TaPd2 (space group Immm), Ti incorporated on the Pd sublattice (Ti(Pd)), 1 out of 18
functional: DFT-PBEsol
density of electronic states g(E) within roughly 0.4 eV on either side of the Fermi level: 0.671 states/eV per atom

Rb2SrCr2O8 (space group R-3m)
functional: DFT-PBEsol
Voigt–Reuss–Hill shear modulus: 14.96 GPa
VRH Young's modulus: 39.90 GPa
stiffness matrix element C11: 54.98 GPa
stiffness matrix element C12: 35.22 GPa
stiffness matrix element C13: 25.88 GPa
stiffness matrix element C33: 76.10 GPa

NbNiGe (space group I4/mmm)
functional: hybrid DFT (HSE06)
density of electronic states g(E) within roughly 0.4 eV on either side of the Fermi level: 0.478 states/eV per atom

BaCaGa (space group P4/nmm)
functional: DFT-PBEsol
density of electronic states g(E) within roughly 0.2 eV on either side of the Fermi level: 1.685 states/eV per atom
Voigt–Reuss–Hill shear modulus: 7.38 GPa
VRH Young's modulus: 19.87 GPa
stiffness matrix element C11: 29.68 GPa
stiffness matrix element C12: 19.58 GPa
stiffness matrix element C13: 16.93 GPa

ordered Rb0.5K1.5AuP (space group Pm), neutral Au on the Rb site (Au(Rb)), 32-atom simulation cell
functional: DFT (r2SCAN)
calculated largest spacing between adjacent energy levels near the Fermi level: 1.183 eV
calculated E_gap (HOMO-LUMO): 1.183 eV

ZrPdSi (space group Pnma), Sc incorporated on the Zr sublattice (Sc(Zr)), 1 out of 8
functional: TPSS
remark: doubtful: it includes the strain energy of another functional's geometry
substitution energy: 0.23 eV

delafossite CuInO2 (space group R-3m), Er substituting for In, 1 in 7
functional: DFT-PBEsol
remark: doubtful: the run may have ended in a false, metastable or unconverged electronic or spin state
calculated largest spacing between adjacent energy levels near the Fermi level: 0.292 eV
calculated E_gap (HOMO-LUMO): 0.000 eV

MgBi2F12 (space group P-1), two-dimensional structure, 2-layer slab
functional: HSE12s
calculated min. direct gap: 5.385 eV

IrRhIn2 (space group Fm-3m), (110) surface, 6.8 Å film
functional: r²SCAN-L
remark: doubtful
density of electronic states g(E) within roughly 0.2 eV on either side of the Fermi level: 0.600 states/eV per atom

LaPTe(010) surface (space group Pnma), film 4.0 angstroms in thickness
functional: r²SCAN+D4
calculated min. direct gap: 0.804 eV

TiCrAlC (space group P-6m2)
functional: DFT-PBEsol
incompressibility: 170 GPa

In2Ga4As5Sb (space group C2), Ge incorporated on the As sublattice (Ge(As)) (site 1 of 3), 1 out of 10
functional: hybrid DFT (HSE06)
remark: doubtful: it includes the strain energy of another functional's geometry
substitution energy: 1.55 eV

Co2NiCu (space group I-4m2)
functional: MACE-MPA-0 (machine-learned potential)
stiffness matrix element C44: 128.8 GPa
VRH Poisson's ratio: 0.284
isotropic aggregate VP: 5.907 km/s
polycrystalline shear wave velocity: 3.242 km/s
Debye temperature from elastic constants: 480.7 K

antiperovskite Na3SeH
functional: OFR2
volume per atom: 17.7 Å³/atom

Mn2Fe2Co (space group R3m), (11-20) surface, 3.6 Å film
functional: DFT (r2SCAN)
remark: doubtful
workfunction: 3.70 eV

Mg3Ru2PtSn3(10-10) surface (space group P-62m), film 12.9 angstroms in thickness
functional: r²SCAN+SOC
remark: doubtful
density of electronic states g(E) within roughly 0.2 eV on either side of the Fermi level: 0.509 states/eV per atom

PbFCl-type CeOCl (space group P4/nmm), neutral Li interstitial, 24-atom cell
functional: DFT (r2SCAN)
net spin magnetization integrated over the cell: 8.993 μB
maximum spin magnetic moment on a single atom: 1.059 μB

YBiO4 (space group P2/c)
functional: SevenNet-0+D3(BJ) (machine-learned potential)
lowest ω_opt(Γ) (< 0 if imaginary): 86.60 cm⁻¹

Bi3Sb3S4Te5 (space group P1), two-dimensional structure, layer number N = 1
functional: SCAN
remark: doubtful
VBM depth below vacuum: 5.31 eV

In3Ga3Se5Te (space group P3m1), neutral Ga vacancy (V(Ga)) (site 1 of 3), 48-atom supercell, elemental reference states
functional: DFT (LDA)
remark: doubtful: it includes the strain energy of another functional's geometry
defect formation energy: 2.04 eV

Ca2Ni6CuAg3 (space group Imm2)
functional: PET-OMat-S (machine-learned potential)
incompressibility: 105 GPa

Ni4ZnO5, slab model of the (001) surface, roughly 7 Å in thickness, a {110} face of the cubic parent, outermost nickel substituted with manganese
functional: DFT-PBEsol
workfunction: 3.84 eV

MgCd2Sn2Se5 (space group R3m), (11-20) surface, 6.1 Å film
functional: DFT-PBEsol
⟨dNN⟩: 2.640 Å
film thickness (nucleus to nucleus): 4.411 Å
minimum interatomic distance: 2.543 Å

SrPd2Zn (space group C2/m)
functional: rev-vdW-DF2
density of electronic states g(E) within roughly 0.4 eV on either side of the Fermi level: 0.343 states/eV per atom